Calculations on the (10-10) surface of L11 NiCu (R-3m) (4.3 Å film) with LDA yield a vacuum work function of 5.17 eV.
With GGA-PBE, we obtain for the (11-20) surface plane of MgZnO2 (R3m, #160) (6.5-Å-thick slab) a valence band maximum below the vacuum level of 5.52 eV.
Calculations on AgIr (P4/mmm, #123) with LAK yield an electronic density of states near the Fermi level (within about 0.4 eV) of 0.591 states/eV per atom and a spin polarization P close to the Fermi level of -45.45 %.
Calculations on Sc2Ge4TaNbO16 (C2, #5) with GGA-PBE yield an effective mass of electrons of 2.80 mₑ.
With optB86b-vdW, we obtain for the (11-20) surface plane of AlZr (P-6m2, #187) (6.1-Å-thick slab) a vacuum work function of 3.33 eV.
Calculations on the (001) surface of Au (Fm-3m) (10.2 Å film) with GGA-PBE (remark: doubtful: it includes the strain energy of another functional's geometry) yield a surface formation energy of 1.17 J m⁻². Experimentally, Au (Fm-3m) has a mean surface energy of 1.41 J/m² (near melting point).
With r²SCAN, we obtain for the (001) surface plane of S-MgCuAl2 (3.5-Å-thick slab) an average nearest-neighbor distance of 2.511 Å, a geometric slab thickness excluding atomic radii of 2.590 Å and a shortest interatomic distance of 2.476 Å.
With GGA-PBEsol, we obtain for a (0001) film of Te (about 14 Å thick, with S for the outermost Te) an electronic density of states near the Fermi level (within about 0.2 eV) of 0.312 states/eV per atom.